Task: estimate the rSCAN result for In4HfGeSi2O14 [Cm] (remark: doubtful: it includes the strain energy of another functional's geometry).
Answer: energy of formation -2.44 eV/atom

Q: What does MACE-MPA-0 (machine-learned potential) give for ordered Hf0.25Zr0.25Ti0.5S2 [No. 89]?
A: The energy of formation is -1.15 eV/atom.

Task: estimate the MACE-MPA-0 (machine-learned potential) result for ZrPtS4 [No. 10] (remark: doubtful: it includes the strain energy of another functional's geometry).
Answer: energy of formation -0.79 eV/atom

Task: estimate the PET-MAD-S 1.6 (machine-learned potential) result for Hf4CN2 [No. 139].
Answer: energy of formation -1.49 eV/atom

Task: estimate the DFT (PBEsol) result for MoWNi [P3m1].
Answer: energy of formation 0.28 eV/atom

Task: estimate the r2SCAN+rVV10 result for Pd3AlPb2Br2 [No. 44] (remark: doubtful: it includes the strain energy of another functional's geometry).
Answer: energy of formation -0.39 eV/atom

Task: estimate the DFT (r2SCAN) result for NaBiO3 [R3c] (started as R3c).
Answer: energy of formation -1.23 eV/atom

Q: What does DFT (PBE) give for ordered Sr0.5Ca0.5TiO3 [No. 123]?
A: The energy of formation is -3.13 eV/atom.

Q: What does PBE+U give for Gd2GeMoO8 [No. 82]?
A: The energy of formation is -2.93 eV/atom.

Q: What does MACE-MPA-0+D3(BJ) (machine-learned potential) give for ordered In0.5Al0.5N [No. 115]?
A: The energy of formation is -0.75 eV/atom.

Task: estimate the DFT (PBE) result for TiNbO4 [P21].
Answer: energy of formation -2.78 eV/atom

Task: estimate the DFT (PBEsol) result for Cr2AlNbTe6 [No. 146].
Answer: energy of formation -0.23 eV/atom

Task: estimate the r2SCAN+D3(BJ) result for WReS2Te2 [No. 187].
Answer: energy of formation -0.20 eV/atom

Task: estimate the vdW-DF2 result for AgH4BiO4 [P2/m] (remark: doubtful: it includes the strain energy of another functional's geometry).
Answer: energy of formation -0.91 eV/atom

Task: estimate the PBE+D3(BJ) result for pyrite-type SiP2 [Pa-3].
Answer: energy of formation -0.24 eV/atom

Q: What does MACE-MPA-0 (machine-learned potential) give for Au4Cu2Pd3Sn3 [No. 156]?
A: The energy of formation is 0.02 eV/atom.